DFT results

When the gas-phase ion-pair formation e⁻ + Ir(allyl)(CO)2 → Ir(CO)2⁻ + allyl⁺ + e⁻ is calculated with PBE0-D3(BJ)//ωB97X-D3(BJ) (remark: not checked against measurements), the reaction threshold energy from thermochemistry at 0 K is 9.60 eV.
We ran r²SCAN-D4//ωB97X-D3(BJ) on the gas-phase ion-pair formation e⁻ + InH2(SMe) → InH2⁺ + SMe⁻ + e⁻ (remark: not checked against measurements) and found that its reaction threshold energy from thermochemistry at 0 K is 8.09 eV.
When the gas-phase ion-pair formation e⁻ + BBr2 → BBr⁺ + Br⁻ + e⁻ is calculated with CCSD(T)//ωB97X-D3(BJ) (remark: not checked against measurements), the reaction threshold energy from thermochemistry at 0 K is 9.08 eV.
We ran B2GP-PLYP-D3(BJ)//ωB97X-D3(BJ) on dissociative ionization of gas-phase NbOBr$_3$ by electron impact to give NbOBr$_2$⁺ + Br + 2e⁻ (remark: not checked against measurements) and found that its reaction threshold energy from thermochemistry at 0 K is 12.28 eV.